With HSE06, we obtain for a (101)-oriented tetragonal Nb$_5$Te$_4$ surface (space group No. 87) (thickness t = 10.3 Å) (remark: doubtful: it includes the strain energy of another functional's geometry) a specific surface energy of 1.2 J/m².

Calculations on a (110)-oriented tetragonal Ir$_5$CoAl$_4$ surface (space group No. 123) (thickness t = 4.2 Å) with PET-OMat-S (machine-learned potential) yield a specific surface energy of 2.0 J/m².

Calculations on a (100)-oriented tetragonal Cu$_5$Zn$_2$Al surface (space group No. 139) (thickness t = 3.7 Å) with r²SCAN yield a specific surface energy of 1.5 J/m².

Calculations on a (110)-oriented cubic ScPtAgIn surface (space group No. 216) (thickness t = 4.7 Å) with GGA-PBEsol yield a specific surface energy of 1.2 J/m².

With GGA-PBEsol, we obtain for the (100) surface of CaCoSi (space group P4/nmm) (9.7 Å film) a specific surface energy of 1.4 J/m².

Calculations on a (10$\bar{1}$0)-oriented trigonal Ca$_2$Pd$_4$InSn surface (space group No. 164) (thickness t = 7.9 Å) with r²SCAN+SOC yield a specific surface energy of 1.2 J/m².

Calculations on the (001) surface of GaTaO4 (space group C2/m) (19.1 Å film) with SOGGA yield a specific surface energy of 0.5 J/m².

Calculations on a (001)-oriented tetragonal SrPd$_4$In$_6$ surface (space group No. 121) (thickness t = 10.0 Å) with PET-OMat-S (machine-learned potential) yield a specific surface energy of 0.8 J/m².

With GGA-PBEsol, we obtain for the (010) surface of BiSO3F (space group P21/m) (3.5 Å film) a specific surface energy of 0.3 J/m².

Calculations on a (001)-oriented orthorhombic Ni$_5$GeAs$_2$ surface (space group No. 71) (thickness t = 11.2 Å) with PET-OMat-S (machine-learned potential) yield a specific surface energy of 1.1 J/m².

Calculations on a (110)-oriented orthorhombic Sr$_3$Mg$_2$Au$_3$Sn surface (space group No. 38) (thickness t = 8.2 Å) with r²SCAN yield a specific surface energy of 0.8 J/m².

Calculations on a (110)-oriented tetragonal Hf$_4$CuZn surface (space group No. 123) (thickness t = 8.9 Å) with TM (remark: doubtful: it includes the strain energy of another functional's geometry) yield a specific surface energy of 2.3 J/m².